Simulation summary

| compound | space group | system | method | remark | result |
|---|---|---|---|---|---|
| strontium lanthanum aluminum oxide Sr₂LaAlO₅ | Ima2 | - | r2SCAN+rVV10 | - | average volume per atom 14 Å³ per atom |
| Ba₆Hf₃O₁₀(O₂)₂ | C2/c | - | r2SCAN+rVV10, with faces that a learned potential relaxed and DFT didn't | - | formation energy of a 5 nm nanoparticle from MLIP-relaxed slabs (no DFT relaxation) -3.119 eV/atom |
| high quartz (silicon(IV) oxide) | - | element: O, temperature: 2000, vacancies: 2 | PET-MAD corrected by r2SCAN, by classical dynamics | an upper limit | base-10 logarithm of the oxygen tracer diffusivity D* (or its upper bound) at 2000 K and 2% vacancies on the O sublattice, by MD using a DFT-corrected machine-learning potential -8.03 cm²/s |
| Be4ThO6 | I-42m | - | r²SCAN | - | average volume per atom 9 Å³ per atom |
| cesium palladium iodide Cs₈PdI₆ | I4/mmm | neutral V(I), I-rich | r2SCAN+rVV10 | - | formation enthalpy 3.7 eV |
| Y₂MgGeO₆ | P2₁/c | - | HSE | - | calculated E_gap 6.7 eV |
| WO₃ (tungstic oxide) | Cc | - | r²SCAN | - | rigidity modulus 41 GPa; elastic modulus 109 GPa |
| LiTb4Ni | F-43m | - | r²SCAN | - | bulk modulus B_0 44 GPa |
| barium zinc oxide Ba₃ZnO₄ | Pmm2 | - | HSE | - | calculated E_gap 2.3 eV |
| Ti8Mn2Fe3Ir3Pb2 | I4/mmm | - | r²SCAN | - | bulk modulus B_0 111 GPa |
| Sc2HfCO2 | P63/mmc | - | DFT-LDA | - | magnetic moment per atom 0.0 μB/atom |
| Y3Pd4 | R-3 | - | r²SCAN | - | average volume per atom 21 Å³ per atom |
| Cs6CdCl8 | Fm-3m | - | r2SCAN+rVV10 | - | rigidity modulus 7 GPa; elastic modulus 18 GPa |
| ordered K₀.₇₅Li₀.₂₅Si | P2₁3 | - | the study of doping limits (r2SCAN, against HSE06's band edges) | - | n-type doping limit below the CBM 0.59 eV |
| potassium hafnium nitride KHf₂N₃ | I4/mmm | - | r²SCAN | - | crystallographic density D_x 7.93 g cm⁻³; E_coh 6.26 eV/atom |
| Nb₆Tc₇Al intermetallic | R-3 | (41-50) facet | r²SCAN | - | γ_surf 3.0 J/m² |